Computed values

When gaseous IrBr3⁻ (doublet, anion of: iridium tribromide) is calculated with B2GP-PLYP-D3(BJ)//ωB97X-D3(BJ) (remark: a ground state's spin is unsure), the ΔE_elec (quartet − doublet) is 0.14 eV.
We ran PBE0-D3(BJ) on gaseous Cr(nacnac)3 (nacnac: N,N'-dimethyl-2,4-pentanediiminato) and found that its electric dipole moment is 0.05 D, its E_HOMO is -4.70 eV, its theoretical HOMO/LUMO gap, ΔEH-L is 3.88 eV, its zero-point vibrational correction is 1540.1 kJ/mol, its S⦵(298 K) is 826 J/(mol K) and its harmonic wavenumber of the most intense infrared absorption is 1630 cm-1.
When B diffusing interstitially in rutile germanium dioxide in P42/mnm, #136 (path: the lowest for long-range travel along one line, charge +3) is calculated with HSE06 hybrid DFT (remark: not checked against measurements), the lowest principal value of the elastic dipole difference, saddle point minus orientation-averaged ground state (positive = expansive) is -3.3 eV, the intermediate principal component of the activation elastic dipole, saddle point minus orientation-averaged ground state (positive if it expands the crystal) is -1.9 eV and the maximum eigenvalue of the elastic dipole difference P_saddle − ⟨Pgs⟩, with ⟨ ⟩ the average over orientations (positive = expansive) is 10.2 eV.
When wurtzite-structure ZnO with 33.3% of its cation sites occupied by Mg ((0001) film, equibiaxial strain -3%, one SQS realization, cell contents Zn32Mg16O48) is calculated with DFT-LDA (remark: not checked against measurements), the a is 3.108 Å and the unit-cell edge c is 5.275 Å.
When the reaction of SiH3-NHSiH3 (H-rich nitride or polysilazane model cluster) with OH⁻ in water to break the Si–N bond (associative alternative to the lowest reaction path identified, at 1 M etchant with 3 more explicit waters) is calculated with PBE0-D3(BJ)/SMD//B3LYP-D4 (remark: this method missed its lab check; the vibrations don't confirm a saddle; ωB97M-V's Si-N barriers are far below those from measured etch rates), the ΔG‡ at 25 °C (maximum rise in G from the reactants or any prior minimum) is 48.0 kJ/mol.
When one CO2 molecule in a-SiO2 (at the migration bottleneck of one glass model, inside a ring with 7 Si and 7 O members, centred 2.06 Å from the nearest atom before gas insertion, tightest contact 2.55 Å from guest C to host O) is calculated with r²SCAN+rVV10 (remark: a learned potential made the glass), the hop distance over the barrier is 4.7 Å, the largest net atomic displacement in the glass network on barrier crossing is 0.6 Å, the barrier height of that single hop above the higher of its two minima, at coarser numerical settings is 0.37 eV and the ETS − E(deeper site) for that single hop at coarser settings is 0.85 eV.
When surface-bound NO on silicon-terminated NiSi2(111) is calculated with rev-vdW-DF2 (remark: this method missed its lab check on binding energies; the surface itself rearranges), the harmonic-oscillator adsorption free energy at 10 Pa, 200 °C is -0.35 eV, the harmonic-oscillator adsorption free energy at 10 Pa, 300 °C is -0.09 eV and the harmonic-oscillator adsorption free energy at 10 Pa, 400 °C is 0.17 eV.
When the reaction Ga* + 3 CH3OH(g) → Ga vacancy holding 3 H + Ga(OCH3)3(g) at a top Ga atom (originally bonded to 3 O) on pristine β-Ga2O3(010) (periodic surface cell, 1.37 nm² in area) is calculated with r²SCAN+rVV10 (remark: this method missed its lab check on which materials etch; the surface is metastable, as it has a lower form), the overall reaction energy per removed atom is -1.96 eV.
We ran ωB97M-V//ωB97X-D3(BJ) on gaseous MoCl⁻ (anion of: molybdenum monochloride) (remark: a ground state's spin is unsure) and found that its spin multiplicity of the lowest electronic state is 7.
When a Cl atom (bonded to B, and to Al of the surface; one of 2 alike) of intact adsorbed BCl3 on bare, unpassivated (0001) surface of the α polymorph of Al2O3 (at a coverage of 0.73/nm²) is calculated with PBEsol ΔSCF on r²SCAN+rVV10 geometries (remark: its lab check passed, but had no case like this; at best metastable, as a reacted form is lower; a bond of the surface opens), the EB(Cl 2p3/2) (adsorbate-free surface E_vac = 0, calibrated to one experimental line) is 205.58 eV.
When the Au adatom on the S side of free-standing monolayer Janus 2H-WSSe is calculated with HSE06 hybrid DFT (remark: such sites, shapes and spins missed their lab check), the Δz of Au above the outermost atomic plane (q = 0) is 2.38 Å, the q_Bader(Au), charge state 0 is -0.06 e, the net spin magnetic moment (q = -1) is 0.0 Bohr magnetons, the separation between the Au atom and its closest neighbour, S, for q = -1 is 2.87 Å, the Δz of Au above the outermost atomic plane (q = -1) is 2.23 Å and the q_Bader(Au), charge state -1 is -0.32 e.
We ran r²SCAN+rVV10 on Sr-doped monoclinic Hf0.5Zr0.5O2 (P21/c) with Sr on 6.25% of cation sites and charge-compensating vacancies on 3.12% of O sites (zero pressure, one Hf15Zr15Sr2O62 SQS) and found that its volumetric mass density is 7.720 g/cm3 and its ω_eff of the polar phonons is 336 cm-1.
When a single Mn adatom on monolayer WSe2 is calculated with rev-vdW-DF2 (remark: the same calculation in r2SCAN+rVV10 missed its lab check on metal adatoms), the Ead, free-atom reference (negative for exothermic adsorption) is -0.453 eV.
We ran ωB97X-D3(BJ) on gaseous GeHF2⁺ (singlet, cation of: difluorogermyl radical) and found that its Hirshfeld charge on Ge is 1.07 e, its Hirshfeld charge on H is 0.12 e and its Hirshfeld charge on each F atom is -0.10 e.
When a vacuum-separated HfO2 (110) slab containing 8 cation layers and constructed from the monoclinic structure (space group P21/c) (pristine surface, (2×1) cell) is calculated with r²SCAN+rVV10 (remark: not checked against measurements), the out-of-plane distance between metal-ion layers 1 and 2, numbered from each free surface and averaged over the two is 1.256 Å, the out-of-plane distance between metal-ion layers 2 and 3, numbered from each free surface and averaged over the two is 2.256 Å, the out-of-plane distance between metal-ion layers 3 and 4, numbered from each free surface and averaged over the two is 1.427 Å and the out-of-plane distance between metal-ion layers 4 and 5, numbered from each free surface and averaged over the two is 2.163 Å.
We ran r²SCAN+rVV10 on a van der Waals heterostructure of monolayer HfSe2 on polar monolayer Ga2Se3 (α-In2Se3 structure) (1×1 on 1×1 unit cells, mismatch taken up by the polar layer, its dipole directed away from HfSe2, which is on the side with sixfold coordination) (remark: not checked against measurements) and found that its valence-band maximum (VBM) at Γ vs. vacuum above the slab is -5.915 eV, its share of the VBM partial charge density in layer 1 from the bottom is 0.00 %, its share of the VBM partial charge density in layer 2 from the bottom is 100 %, its conduction band edge at M with respect to the vacuum level above the slab is -5.038 eV, its wavefunction weight on layer 1 from the bottom at the conduction band edge Ec is 20 % and its wavefunction weight on layer 2 from the bottom at the conduction band edge Ec is 80 %.